Simulation summary

Formula & Method & Remark & Result & lab value \\
\hline
Ge/MgS heterojunction on Ge(110) & HSE06 + SOC & this method failed a lab check: barrier for electrons & electron barrier from the first layer into the second 0.501 eV & - \\
Al0.9375Ga0.0625Sb/InAs on InAs(001) & HSE06 + SOC & - & electron barrier from the first layer into the second -1.35 eV; hole barrier from the first layer into the second 0.262 eV; calculated first layer's gap 1.39 eV; calculated second layer's gap 0.300 eV & - \\
Al0.4375Ga0.5625P0.6875Sb0.3125/GaAs0.9375P0.0625 on GaAs(001) & HSE06 + SOC & - & electron barrier from the first layer into the second -0.180 eV; hole barrier from the first layer into the second 0.0249 eV; calculated first layer's gap 1.51 eV; calculated second layer's gap 1.35 eV & - \\
InP/Hg$_{0.25}$Cd$_{0.75}$S heterojunction on InP(110) & HSE06 + SOC & this method failed a lab check: barrier for electrons & electron barrier from the first layer into the second -0.492 eV & - \\
Al0.4375Ga0.5625As/Ge on Al0.3125Ga0.6875As(110) & HSE06 + SOC & this method failed a lab check: barrier for electrons & electron barrier from the first layer into the second -0.329 eV & - \\
Al$_{0.75}$Ga$_{0.25}$As/In$_{0.25}$Ga$_{0.75}$As heterojunction on AlAs(001) & HSE06 + SOC & - & electron barrier from the first layer into the second -0.508 eV; hole barrier from the first layer into the second -0.523 eV; calculated first layer's gap 1.97 eV; calculated second layer's gap 0.940 eV & - \\
La0.5Bi0.5Ga0.5Y0.5O3/PbZrO3 on PbHfO3(001) & a dielectric-dependent hybrid + SOC & this method failed a lab check: barrier for electrons & electron barrier from the first layer into the second 0.0531 eV & - \\
MgTe/CdTe on CdTe(001) & HSE06 + SOC & - & electron barrier from the first layer into the second -1.01 eV; hole barrier from the first layer into the second -0.663 eV; calculated first layer's gap 2.93 eV; calculated second layer's gap 1.27 eV & - \\
BaSnO$_3$/SrHf$_{0.75}$Sn$_{0.25}$O$_3$ heterojunction on Ba$_{0.5}$Pb$_{0.5}$SnO$_3$(001) & a dielectric-dependent hybrid + SOC & this method failed a lab check: barrier for electrons & electron barrier from the first layer into the second 3.35 eV & - \\
GaAs/In$_{0.875}$Al$_{0.125}$P heterojunction on GaAs(110) & HSE06 + SOC & - & electron barrier from the first layer into the second 0.0643 eV; hole barrier from the first layer into the second 0.322 eV; calculated first layer's gap 1.30 eV; calculated second layer's gap 1.69 eV & - \\
In$_{0.125}$Al$_{0.5625}$Ga$_{0.3125}$N/GaN heterojunction on ZnO(10−10) & HSE06 + SOC & - & electron barrier from the first layer into the second -0.201 eV; calculated first layer's gap 3.56 eV; calculated second layer's gap 3.05 eV & - \\
InAs/InP heterojunction on InAs(001) & HSE06 + SOC & - & electron barrier from the first layer into the second 0.476 eV; hole barrier from the first layer into the second 0.233 eV; calculated first layer's gap 0.300 eV; calculated second layer's gap 1.01 eV & the interface of InP with InAs: conduction band offset 0.5 eV (InP's edge is the higher) \\
In$_{0.75}$Ga$_{0.25}$As$_{0.9375}$Sb$_{0.0625}$/In$_{0.4375}$Al$_{0.375}$Ga$_{0.1875}$As$_{0.75}$Sb$_{0.25}$ heterojunction on In$_{0.75}$Ga$_{0.25}$As$_{0.9375}$Sb$_{0.0625}$(001) & HSE06 + SOC & - & electron barrier from the first layer into the second 0.544 eV; hole barrier from the first layer into the second -0.0509 eV; calculated first layer's gap 0.322 eV; calculated second layer's gap 0.816 eV & - \\
Si/Si$_{0.0625}$Ge$_{0.9375}$ heterojunction on Si(001) & HSE06 + SOC & - & electron barrier from the first layer into the second 0.359 eV; hole barrier from the first layer into the second -0.983 eV; calculated first layer's gap 1.12 eV; calculated second layer's gap 0.498 eV & - \\
Al$_{0.125}$Ga$_{0.875}$N/GaN heterojunction on GaN(0001) & HSE06 + SOC & - & electron barrier from the first layer into the second -0.128 eV; calculated first layer's gap 3.47 eV; calculated second layer's gap 3.22 eV & - \\
GaAs$_{0.5}$Sb$_{0.5}$/Al$_{0.875}$Ga$_{0.125}$As$_{0.25}$Sb$_{0.75}$ heterojunction on AlAs$_{0.25}$Sb$_{0.75}$(001) & HSE06 + SOC & - & electron barrier from the first layer into the second 0.708 eV; hole barrier from the first layer into the second 0.341 eV; calculated first layer's gap 0.409 eV; calculated second layer's gap 1.46 eV & - \\